Calculated properties

gas-phase ion-pair formation e⁻ + YCl2(NHMe) → YCl(NHMe)⁺ + Cl⁻ + e⁻ | CCSD(T)//ωB97X-D3(BJ) (remark: not checked against measurements) | thermochemical threshold at 0 K 7.81 eV
InAs, substitutional germanium on the arsenic site (Ge_As), charge -1 | r2SCAN (remark: the host's gap nearly or wholly closes in this functional) | Ge–In bond-stretching stiffness for each of the 4 In atoms closest to Ge 6.6 eV/Å²
gas-phase addition reaction Ru[C(CH2)3](CO)2 + SiH4 → RuH(SiH3)[C(CH2)3](CO)2, tmm: trimethylenemethane | ωB97X-D3(BJ) (remark: a species has a lower, rearranged form; the bond is only partly broken in the product) | 298 K reaction entropy at 1 bar -143.6 J/(mol K) | ΔZPE of reaction 9.5 kJ mol⁻¹
gaseous HCOCl, name: formyl chloride | ωB97M-V//ωB97X-D3(BJ) (remark: not checked against measurements; spin-contaminated) | VDE of the anionic complex of weakly interacting fragments 3.42 eV
bare monoclinic HfO2(-111), reaction AlMe3 → AlMe2* + Me* (dissociative adsorption), 1.31 nm² cell | r²SCAN+rVV10 | zero-point energy correction to the activation barrier from the adsorbed state -0.03 eV | ZPE(TS) − ZPE(separated reactants) 0.00 eV | zero-point correction to the adsorption energy of the unreacted molecule 0.03 eV | zero-point correction to the reaction energy (from the separated reactants to the product) 0.02 eV
monoclinic InGaZnO4 (P2/m), nitrogen-fluorine pair (N_O–F_O), Ga and Zn ordered in rows, charge +1, spin 1/2, on the O site with 2 Ga and 2 Zn at a mean 2.03 Å and the O site with 3 In and 1 Zn at a mean 2.12 Å, about Cs symmetry, nucleus: Ga with 4 O at 1.87 to 2.21 Å and 1 N at 1.92 Å, 1.92 Å from the atom with the most spin, mean of 2 alike | DD-PBE0 on HSE06 geometries | ⁶⁹Ga quadrupolar coupling constant CQ 22.3 MHz | local spin population from Voronoi analysis -0.007 electrons
amorphous SiO2 with 4.1 OH/nm², (cyclopentadienyl)tris(dimethylamido)hafnium adsorbed on a full inhibitor layer of pivalic acid (bound by tBuCOOH + OH* → C5H9O2* + H2O; 2.8 per nm²), 1.45 nm² cell, gas at 10 Pa | transition-state theory on optB88-vdW//r²SCAN+rVV10 (remark: not checked against measurements; one patch of a glass that a learned potential made; the slab has a lower form; with estimated vibrations) | log₁₀ of the equilibrium fractional surface coverage of the undissociated molecule at 250 °C, reactions excluded -3.8
C on B's site beside C on N's site in free-standing monolayer h-BN | r²SCAN+rVV10 (remark: the electrons may not be bound; the conduction band edge is a weakly bound state; such values missed their lab check) | E_CBM - E(0/−1) -0.17 eV
the aqueous cleavage of the Si-O bond of Si(CH2NH2)(OH)2-OSiH3 (a cluster model of a low-k film or a silane's monolayer) by OH⁻, 3 further explicit waters, etchant at 1 mol/L, associative path | ωB97M-V/C-PCM//B3LYP-D4 (remark: this method missed its lab check; the change with temperature is unreliable) | decadic logarithm of the Eyring–Polanyi rate per bond in s⁻¹ at 80 °C with etchant at 1 mol dm⁻³ 4.1
Cl in place of one Si atom 3.1 Å below the Ni-terminated δ-Ni2Si(100) surface, axes b < a < c | RPBE on rescaled rev-vdW-DF2 geometries (remark: the same calculation in rev-vdW-DF2 missed its lab check on pure metals; reference state: metastable, as a structure with a displaced host atom lies lower) | impurity segregation energy, E(this site) − E(same site type 3.5 Å deep) 0.19 eV
magnesium-doped wurtzite ZnO (50% of cation sites) with dopants filling consecutive basal planes in turn, stress-free, Zn24Mg24O48 cell | r²SCAN+rVV10 (remark: not checked against measurements) | piezoelectrically stiffened longitudinal sound velocity along the c axis 7.10 km/s
amorphous Al2O3 with 7.2 OH per nm², reaction MoOF4 → MoOF3* + F* (with one of the surface's OH pulled off it and onto the Mo), 1.11 nm² cell | ωB97M-V//r²SCAN+rVV10 (remark: not checked against measurements; one patch of a glass that a learned potential made; the slab has a lower form) | adsorbed-product state energy with respect to the isolated reactants -2.08 eV